DFT results

PBEsol on r2SCAN+rVV10 geometries gives an isolated slab with 6 metal-atom layers built from bulk ferroelectric Pca21 ZrO₂ in the (100) orientation (polar axis [001], bare (1×2) slab, 2 Ga on Zr sites and 1 oxygen vacancy per 51 Å², dopants in the topmost cation layer) (remark: the same calculation in r2SCAN+rVV10 missed its lab check; the doped film is only metastable; the doped film is only metastable with the dopants in the middle) a Ga dopant segregation energy referenced to the mid-film position, negative for favorable segregation of -1.103 eV per Ga.
one-shot HSE06 on r2SCAN+rVV10 orbitals and geometries predicts that an isolated slab with 6 metal-atom layers built from bulk ferroelectric Pca21 Hf₀.₅Zr₀.₅O₂ in the (100) orientation (polar axis c, Hf and Zr in alternating planes, 1×2 cell, bare, doped with 2 Ga for Hf and 1 O vacancy per 51 Å² cell, dopants in the second cation layer at the face with the lower vacuum level before doping) (remark: the same calculation in r2SCAN+rVV10 missed its lab check; the doped film is only metastable; the doped film is only metastable with the dopants in the middle) has a Ga dopant segregation energy referenced to the mid-film position, negative for favorable segregation of -0.535 eV per Ga.